[DSH] Al8P3As4Sb (Pm): theoretical largest gap near E_F = 1.764 eV, theoretical ε(lowest unoccupied) − ε(highest occupied) = 1.764 eV
[SOGGA] (1 0 1) Ti6CBi2 surface (I4/mmm), 4.8 Å film (remark: doubtful: it includes the strain energy of another functional's geometry): surface energy σ = 1.41 J m-2
[DFT (r2SCAN)] (10-10) Zr6CO2 surface (P-31m), 19.5 Å film: work function Φ = 3.07 eV
[rev-vdW-DF2] Y6Ag4AlGa (I4/mmm): DOS near E_F (about ±0.4 eV) = 0.790 states/eV per atom
[hybrid DFT (HSE06)] Sr2NiH5 (I4mm), (100) surface, 5.2 Å film (remark: doubtful): work function Φ = 1.96 eV
[DFT-PBEsol] (0 1 0) Nb2AsP surface (Imm2), 10.2 Å film: surface energy σ = 2.61 J m-2
[DFT-PBEsol] Cd4ZnS4Te (R3m) (remark: without LO-TO splitting): highest optical phonon frequency at Γ = 311 cm⁻¹
[Stillinger-Weber (force field)] Cd2ZnHg5S6Se2 (P1): atomic volume = 25.0 A^3/atom
[DFT (r2SCAN)] VSe2H (R3m), sheet, 1 layer: E_vac − E_CBM = 4.35 eV
[DFT-PBEsol] (1 0 0) Cd4ZnS5 surface (Imm2), 6.1 Å film: surface energy σ = 0.46 J m-2
[SCAN+rVV10] (1 1 0) Ti2TaBi surface (P4/mmm), 12.3 Å film: DOS near E_F (about ±0.2 eV) = 0.836 states/eV per atom
[DFT-PBEsol] Ba2Al7Ge (P-4m2): DOS near E_F (about ±0.4 eV) = 0.297 states/eV per atom